Simulation summary

As4SY5 in I4/m
functional: r²SCAN
average imaginary part of the interband relative permittivity (800–2500 nm): 0.55